Simulation summary

## WSSe bilayer undergoing AbA BcB → AbA CaC interlayer sliding, layers Se-W-S (lower) and S-W-Se (upper) counted from the bottom, biaxially strained by -4%, stacking written from the bottom layer up, anion sites capitalized
r2SCAN+rVV10 results
remark: not checked against measurements
in-plane lattice constant held at that of the equally strained single layer: 3.107 Å
lone-WSSe-layer potential step magnitude on this lattice: 0.756 V
change in the electrostatic potential offset (upper vacuum plateau minus lower): 104.6 mV
magnitude of ΔP_2D/2 on switching (out-of-plane dipole per unit area): 0.463 pC/m
interlayer E$_{bind}$: 22.80 meV Å⁻²
barrier height along the sliding path: 12.90 meV per unit cell

## AbA CaC AbA BcB CaC AbA-stacked 6-layer WS$_{2}$, site order: bottom to top, uppercase = anion
rev-vdW-DF2 results
remark: not checked against measurements
a (fixed at the monolayer value): 3.170 Å
electrostatic potential step Δφ across the slab (vacuum above minus below): -183.2 mV
vertical electric polarisation P_2D (upwards taken as positive): -1.622 pC/m